crystal & space group & case & method & remark & result & observed \\
\hline
TiW & Pm-3m & +2.4% uniaxial strain along [111], other dimensions held & DFT (r2SCAN) & without LO-TO splitting & highest-frequency Γ mode without LO–TO splitting 241 cm-1 & - \\
CuFeSe2 & P3m1 & +1.5% biaxial strain in the (0001) plane & DFT-PBE & - & N(E) within ~0.2 eV of E$_{F}$ 1.070 states/eV per atom; ⟨v$_{F}$⟩ 1.813 10⁵ m/s; spin polarization ratio near the Fermi energy -39.13 %; largest local spin magnetic moment μ$_{spin}$ 3.235 μB; energy difference ΔE with respect to the unstrained lattice 2.347 meV per atom; average in-plane stress (σ$_{xx}$ + σ$_{yy}$)/2 (tensile > 0) 1.111 GPa & - \\
Ba$_{3}$HfSn$_{2}$O$_{9}$ & P4/mmm & +0.5% uniaxial strain along [110] & PET-MAD-S 1.6 (machine-learned potential) & - & energy difference ΔE with respect to the unstrained lattice 0.298 meV per atom; stress along the uniaxial loading direction (positive for tension) 1.282 GPa & - \\
cubic perovskite BaNbO$_{3}$ & - & - & DFT (r2SCAN) & - & E$_{form}$ -3.2 eV/atom & - \\
Sn$_{4}$C$_{3}$Ge & Amm2 & - & MS2 & - & N(E) within ~0.2 eV of E$_{F}$ 0.103 states/eV per atom & - \\
ilmenite-type magnesium metagermanate & R-3 & at 1.5 GPa & DFT-PBEsol & - & change in cell volume -0.832 % & - \\
Co4GeSi3 & R3 & -0.5% biaxial strain in the (0001) plane & DFT-PBEsol & - & calculated energy band gap 0.0 eV & - \\
stannous oxide (SnO) & Fm-3m & - & rev-vdW-DF2 & - & E$_{form}$ -1.0 eV/atom & SnO (tetragonal, P4/nmm): formation enthalpy -286 kJ/mol \\
wurtzite cadmium(II) sulfide & - & -0.8% biaxial strain in the (0001) plane & HSE06@PBE & - & calculated energy band gap 2.0 eV & unstrained CdS (P63mc): band gap 2.4 eV (295 K) \\
Ca$_{2}$TiNbO$_{6}$ & P4/mmm & - & rVV10 & - & N(E) within ~0.2 eV of E$_{F}$ 0.203 states/eV per atom & - \\
GeC$_{2}$O$_{6}$ & C222 & - & WC & - & volume 11 Å³/atom & - \\
Hf2TiNbN4 & Cmmm & +1% biaxial strain in the (001) plane & SevenNet-0 (machine-learned potential) & - & energy difference ΔE with respect to the unstrained lattice 2.700 meV per atom; average in-plane stress (σ$_{xx}$ + σ$_{yy}$)/2 (tensile > 0) 3.889 GPa & - \\